r²SCAN predicts that Sr3MgHf2Zr2Sb8 (space group C2/m, No. 12) has an average nearest-neighbor distance around Mg (CN = 6) of 3.189 angstrom and an average nearest-neighbor distance around Sr (CN = 6) of 3.253 angstrom. r²SCAN predicts that SrMg3Hf2Zr2Sb8 (space group C2/m, No. 12) has an average nearest-neighbor distance around Mg (CN = 6) of 3.047 angstrom and an average nearest-neighbor distance around Sr (CN = 6) of 3.128 angstrom.